Calculated properties

[RPBE//rev-vdW-DF2] reaction PhMe* → cyclo[C(CH2)CHCHCHCHCH]* + H* on Mo(110) (remark: not checked against measurements): reaction energy E_rxn, non-interacting separate adsorbates = -0.52 eV
[rev-vdW-DF2//r²SCAN+rVV10] Cu(111) (clean surface), reaction MoCp2H2 → MoH(C5H5)2* + H* (MoCp2H2 = bis(cyclopentadienyl)dihydridomolybdenum), 0.88 nm² supercell (remark: not checked against measurements): reaction energy from the separated reactants to the adsorbed products = -0.66 eV
[RPBE//r²SCAN+rVV10] otherwise clean Si(001)-2×1, reaction F* + H* → HF(g) (recombinative desorption) at the two atoms of one dimer (Si-F and Ge-H), 2.36 nm² cell (remark: not checked against measurements): energy of the separated products relative to the initial state = 2.03 eV, reaction energy (to the adsorbed products, before desorption) = 2.03 eV, volatile by-product desorption energy = 0.01 eV
[RPBE//rev-vdW-DF2] reaction Co(iPr-amd)* → Co(CH3CH(CH2)NC(CH3)NCH(CH3)CH3)* + H* on Al/Co-terminated CoAl(110), iPr-amd: N,N'-diisopropylacetamidinate (remark: this method puts whole depositions too far uphill; the program warned about an electronic state): reaction energy E_rxn, non-interacting separate adsorbates = -0.45 eV
[rev-vdW-DF2//r²SCAN+rVV10] W(110) (clean surface), reaction [C3H8N]* + HfCp(NMe2)3 → NMe2* + [C3H8N]Hf(C5H5)(NMe2)2* (HfCp(NMe2)3 = (cyclopentadienyl)tris(dimethylamido)hafnium) at a full inhibitor layer of trimethylamine (bound by NMe3 → C3H8N* + ½ H2; 3.4 per nm²), less one molecule per cell,, 1.48 nm² supercell (remark: not checked against measurements; a product has no bond to the surface, and might desorb): reaction energy from the separated reactants to the adsorbed products = 0.21 eV
[RPBE//r²SCAN+rVV10] H-passivated GaP(001) with a 2×2 reconstruction, reaction H(g) + H* → H2(g) (abstraction by a radical) at a surface P atom, one hydrogen atom per dimer, 1.18 nm² surface cell (remark: not checked against measurements): reaction energy from separated reactants to separated products = -1.32 eV
[rev-vdW-DF2 on r²SCAN+rVV10 geometries] OSG (SiCOH) with one methyl group per Si atom (modeled as Si22C22O33H66), reaction Si-O + H2 → Si-H + H-O of one molecule with one Si-O bond, attack at the Si of one SiO2C2 unit, 1.64 Å bond taken as typical, leaving O shared by 2 Si with a bridging angle of 149° (remark: the same calculation in r2SCAN+rVV10 missed its lab check on reaction energies; the glass is a bond-switching model): energy of the product minus that of the free molecule plus the empty glass = 1.15 eV
[rev-vdW-DF2//r²SCAN+rVV10] fluorinated C-type (bixbyite) In2O3(111) with 3.4 μ-F per nm², etch step HBr(g) → Br (on 3 In) + H (on 1 O) (HBr splitting its H-Br bond, starting over In and O), 1.78 nm² surface cell (remark: not checked against measurements): relative energy of the product (separated reactants = 0) = -1.78 eV
[rev-vdW-DF2] reaction Ta(cyclo[CCHCHCHCH])(Cp)* → Ta(Cp)* + cyclo[CCHCHCHCH]* on Si-terminated TaSi2(10-12) (remark: this method puts whole depositions too far uphill): reaction energy E_rxn, non-interacting separate adsorbates = -0.44 eV
[r²SCAN+rVV10//rev-vdW-DF2] reaction Ir(CH2CHCHCH2)(Cp)* + O* → Ir(CH2CHCCH2)(Cp)* + OH* on Ir(111) (remark: this method puts whole depositions too far uphill): reaction energy E_rxn, non-interacting separate adsorbates = -3.17 eV
[optB88-vdW//r²SCAN+rVV10] non-crystalline Al2O3 with 7.2 surface OH groups per square nanometer, reaction [C2F3O2]* + MoO2Cl2 → Cl* + [C2F3O2]MoO2Cl* at a full inhibitor layer of CF3COOH (bound by CF3COOH + OH* → C2O2F3* + H2O; 3.6 per nm²), less one molecule per cell,, 1.11 nm² supercell (remark: not checked against measurements; in the adsorbed product the ligand only bridges to the surface; one patch of a glass that a learned potential made; the slab has a lower form): reaction energy from the separated reactants to the adsorbed products = 0.22 eV
[optB88-vdW//rev-vdW-DF2] the reaction HCHO* → HCO* + H* on Al/Ir-terminated IrAl(110) (remark: not checked against measurements): reaction energy E_rxn, non-interacting separate adsorbates = -0.52 eV